CdMg4S3Te2 (Imm2) by SCAN → computed energy gap 1.8 eV